DFT results

HSE gives Mg substituting for Sc in Sc2Mn3Al (R-3m) (1 in 8) (remark: doubtful: the cell isn't fully relaxed) a DOS within ~0.4 eV of EF of 0.496 states/eV per atom.
vdW-DF-C09 gives the (110) surface of Pd4Au4Bi (I4/mmm) (12.3 Å film) an E_vac − EF of 5.19 eV.
r²SCAN gives orthorhombic YNiO3 perovskite(100) (11.0 Å slab) a net magnetization of 0.20 μ_B/atom.
r2SCAN+rVV10 predicts that an As-on-Se substitution (As_Se) (site 2 of 3) in monoclinic TiMo3S5Se3 (Cm) (substitution level 1/6) has a cell length a of 25.28 angstrom, a length of lattice vector b of 3.263 angstrom, a c-axis length of 5.691 angstrom, a ⟨d⟩ from the doped site to its 3 NNs of 2.546 angstrom and a lattice volume change on a per-atom basis of -0.616 %.
HSE gives tetragonal Zn5SSe2Te2(100) (I-4m2) (4.1 Å slab) a mean NN distance of 2.412 angstrom, a vertical distance between the film's topmost and bottommost nuclei of 3.180 angstrom and a shortest interatomic contact of 2.250 angstrom.
r²SCAN gives CdSrCa3O5 (Cm) a density ρ of 4.620 g/cc, a mean NN distance of 2.369 angstrom, a cell length a of 11.40 angstrom, a length of lattice vector b of 3.447 angstrom, a c-axis length of 8.413 angstrom and an angle between the a and c axes of the conventional cell of 119.5 °.
BEEF-vdW predicts that monoclinic Ag2Al(100) (C2/c) (3.5 Å slab) has an E_vac − EF of 4.54 eV.
HISS+SOC predicts that the (11-20) surface of Cs4ZnAs2 (R-3m) (15.4 Å film) has a computed Eg (direct) of 1.057 eV.